First-principles data

PBEsol run on monoclinic (P21/c) Hf0.5Zr0.5O2 with Ba on 3.12% of the cation sites and compensating vacancies on 1.56% of the O sites, stress-free, one quasi-random Zr16Hf15BaO63 cell (remark: not checked against measurements) finished: shortest edge length of the pseudo-cubic unit cell = 5.114 Å, second-longest pseudocubic lattice parameter = 5.221 Å, largest pseudocubic lattice parameter = 5.290 Å
r2SCAN+rVV10 run on Ge-doped antipolar orthorhombic Pbca Hf0.5Zr0.5O2 with 6.25% of the cation sites occupied by Ge, on a (111) polar-phase template at +1% epitaxial strain, in its own energetically favored orientation, one Hf15Zr15Ge2O64 quasirandom configuration (remark: not checked against measurements) finished: shortest edge length of the pseudo-cubic unit cell = 5.032 Å, second-longest pseudocubic lattice parameter = 5.086 Å, largest pseudocubic lattice parameter = 5.248 Å
r2SCAN run on antipolar orthorhombic (Pbca) Hf0.5Zr0.5O2 with La on 6.25% of the cation sites and compensating vacancies on 1.56% of the O sites, clamped to the polar phase's (111) plane at 0% biaxial strain, in its own lowest orientation, one quasi-random Hf15Zr15La2O63 cell (remark: not checked against measurements) finished: shortest edge length of the pseudo-cubic unit cell = 5.058 Å, second-longest pseudocubic lattice parameter = 5.120 Å, largest pseudocubic lattice parameter = 5.284 Å
PBEsol run on Y/Ta co-substituted ZrO2 (monoclinic, P21/c) with cation fractions of 6.25% and 6.25%, respectively, on a (001) polar-phase template at +2% epitaxial strain, in its own energetically favored orientation, one Zr28Y2Ta2O64 quasirandom configuration (remark: not checked against measurements) finished: shortest edge length of the pseudo-cubic unit cell = 5.152 Å, second-longest pseudocubic lattice parameter = 5.160 Å, largest pseudocubic lattice parameter = 5.366 Å
LDA run on O-deficient monoclinic ZrO2 (P21/c) with 3.12% of O sites vacant and uncompensated, lattice-matched to the (001) plane of the polar phase at +2% biaxial strain, in its own lowest-energy orientation, Zr32O62 supercell (remark: not checked against measurements) finished: shortest edge length of the pseudo-cubic unit cell = 5.103 Å, second-longest pseudocubic lattice parameter = 5.118 Å, largest pseudocubic lattice parameter = 5.316 Å
LDA run on antipolar Pbca-HfO2 with 3.12% of the host cations replaced by strontium and 1.56% of the oxygen sites left vacant to compensate, on a (001) polar-phase template at +1% epitaxial strain, in its own energetically favored orientation, one Hf31SrO63 quasirandom configuration (remark: not checked against measurements) finished: shortest edge length of the pseudo-cubic unit cell = 4.927 Å, second-longest pseudocubic lattice parameter = 5.032 Å, largest pseudocubic lattice parameter = 5.245 Å
r2SCAN+rVV10 run on tetragonal (P42/nmc) ZrO2 with Al on 6.25% of the cation sites, Sc on 6.25% of the cation sites and compensating vacancies on 3.12% of the O sites, stress-free, one quasi-random Zr28Al2Sc2O62 cell (remark: not checked against measurements; the tetragonal cell is distorted, and is tetragonal only on average) finished: shortest edge length of the pseudo-cubic unit cell = 5.076 Å, second-longest pseudocubic lattice parameter = 5.083 Å, largest pseudocubic lattice parameter = 5.155 Å
PBEsol run on antipolar orthorhombic (Pbca) HfO2 with Ge on 25% of the cation sites, stress-free, one quasi-random Hf24Ge8O64 cell (remark: not checked against measurements) finished: shortest edge length of the pseudo-cubic unit cell = 4.995 Å, second-longest pseudocubic lattice parameter = 5.034 Å, largest pseudocubic lattice parameter = 5.116 Å
LDA run on Ce-doped antipolar orthorhombic Pbca HfO2 with 6.25% of the cation sites occupied by Ce, on a (111) polar-phase template at -2% epitaxial strain, in its own energetically favored orientation, one Hf30Ce2O64 quasirandom configuration (remark: not checked against measurements) finished: shortest edge length of the pseudo-cubic unit cell = 4.953 Å, second-longest pseudocubic lattice parameter = 4.991 Å, largest pseudocubic lattice parameter = 5.153 Å
PBEsol run on antipolar orthorhombic Hf0.5Zr0.5O2 (Pbca) with 3.12 cat.% La, 3.12 cat.% Al and charge-compensating oxygen vacancies (1.56% of O sites), stress-free, Hf15Zr15LaAlO63 SQS supercell, one configuration (remark: not checked against measurements) finished: shortest edge length of the pseudo-cubic unit cell = 5.007 Å, second-longest pseudocubic lattice parameter = 5.067 Å, largest pseudocubic lattice parameter = 5.227 Å
r2SCAN run on Ti-substituted HfO2 (monoclinic, P21/c) with a Ti cation fraction of 6.25%, on a (111) polar-phase template at +3% epitaxial strain, in its own energetically favored orientation, one Hf30Ti2O64 quasirandom configuration (remark: not checked against measurements) finished: shortest edge length of the pseudo-cubic unit cell = 4.956 Å, second-longest pseudocubic lattice parameter = 5.139 Å, largest pseudocubic lattice parameter = 5.309 Å
r2SCAN+rVV10 run on HfO2:In (6.25 cat%) in the monoclinic P21/c phase with compensating V_O on 1.56% of sites, on a (001) polar-phase template at +2% epitaxial strain, in its own energetically favored orientation, one Hf30In2O63 quasirandom configuration (remark: not checked against measurements) finished: shortest edge length of the pseudo-cubic unit cell = 5.122 Å, second-longest pseudocubic lattice parameter = 5.129 Å, largest pseudocubic lattice parameter = 5.337 Å